At the HSE06 level, SrCdGe2O6 in R3 shows a formation energy of -1.85 eV per atom.
According to r2SCAN+rVV10, CsBi2CuS4 in Cmc2_1 has a formation energy of -0.67 eV per atom.